DFT results

a (110) superlattice of perovskite SrTiO3 and LaScO3, 1 and 1 cation planes in turn, stress-free, space group P21, pseudocubic axes a ≤ b, single domain at 0 K and fixed strain
functional: r2SCAN+rVV10 with PBEsol's Born charges and ε∞
remark: this method missed its lab check; the cell is polar, so this may be a frozen ferroelectric's response; omits the quantum motion that keeps real SrTiO3 non-polar
permittivity between fields of ±1 MV/cm (normal to the layers): 53.3
polarization induced by 1 MV/cm (normal to the layers): 4.63 μC/cm²
energy density stored at 1 MV/cm (normal to the layers): 2.30 J/cm³

hydroxylated m-ZrO2(-111) with 4.5 × 10¹⁴ bridging OH/cm², bis(ethylcyclopentadienyl)ruthenium adsorbed on a full inhibitor layer of acetylacetone (enol) (bound by Hacac + OH* → C5H7O2* + H2O; 3.0 per nm²), less one molecule per cell,, 1.33 nm² cell
functional: r2SCAN+rVV10
remark: the reference layer relaxed to a lower form
shortest distance from the molecule's Ru to an inhibitor's H: 2.92 Å
height of the precursor's Ru above the undisturbed layer's top heavy atom: 0.3 Å
net Bader charge of the adsorbed molecule: 0.02 e

I–Si bond scission of SiI* to I* + Si* over Mo(110)
functional: harmonic transition-state theory on rev-vdW-DF2
remark: this method missed its lab check on barriers; the saddle is mainly another motion than the bond's breaking
log10 of the forward rate constant in s⁻¹ (200 °C): 10.8
log10 of the forward rate constant in s⁻¹ (300 °C): 11.0
log10 of the forward rate constant in s⁻¹ (400 °C): 11.2
log10 of the backward rate constant in s⁻¹ (300 °C, per site at unit coverages): -0.2

gaseous SiF(SH), name: fluoro(sulfanyl)silicon
functional: B2GP-PLYP-D3(BJ)//ωB97X-D3(BJ)
remark: not checked against measurements
vertical ionization energy: 9.59 eV
adiabatic ionization energy: 9.29 eV
vertical electron affinity: 0.26 eV
adiabatic electron affinity: 0.57 eV
anion vertical detachment energy: 1.10 eV